Compound; Space group; Case; Functional; Ionization potential [eV]
AsIn2Sb; P3m1; (11-20) surface, 9.1 Å film; HSEsol; 5.34